Rb$_{2}$SnBr$_{2}$Cl$_{2}$ in I4/mmm, No. 139 | r2SCAN+rVV10 | volume: 36.6 Å³ per atom
EuPaIr$_{2}$ in Pmmn, No. 59 | r2SCAN meta-GGA | volume: 23.6 Å³ per atom